Simulation summary

Compound	Space group	System	Theory	D(E) averaged from about 0.4 eV below to about 0.4 eV above EF [states/eV per atom]
Ta2Si	I4/mcm	Ga substituting for Si, 1 in 8	GGA-PBE	0.597
BaHfZn2	P4/mmm	Ta substituting for Hf, 1 in 8	GGA-PBEsol	0.682